Calculated properties

LiNO3 (R-3c); r2SCAN; energy separation from the first inflection point to the first maximum 0.4 eV
SOF₂ (No. 29); r2SCAN; energy separation from the first inflection point to the first maximum 0.7 eV